Pt [Fm-3m], free-standing 0.68 nm thick (111) film, 3 atomic layers, with 7.5 Cl atoms/nm² adsorbed in an ordered layer on the top face, 300 K, current along [10-1]
functional: PBEsol + non-self-consistent spin-orbit coupling
remark: not checked against measurements; the adsorbed atoms are so close that they probably repel and overlap
Sharvin conductance per width GSh/W at a Fermi-level offset of -0.2 eV: 11.7 G₀/nm
Sharvin conductance per width GSh/W at a Fermi-level offset of -0.1 eV: 11.3 G₀/nm
Sharvin conductance per width GSh/W at a Fermi-level offset of +0.1 eV: 11.1 G₀/nm
Sharvin conductance per width GSh/W at a Fermi-level offset of +0.2 eV: 10.9 G₀/nm

hexagonal TaSi2 [P6222], unsupported 0.87-nm-thick nanosheet with (0001) faces, made, 4-monolayer film, J ∥ [11-20], 300 K
functional: PBEsol on rescaled r2SCAN geometries
remark: not checked against measurements
width-normalized ballistic conductance: 6.45 G₀/nm
G_ballistic/A: 0.573 ×10¹⁵ S/m²
per-area ballistic conductance ratio (G/A)/(G/A)_bulk: 1.53
σ/σ_bulk in the constant relaxation time approximation with τ = τ_bulk: 1.30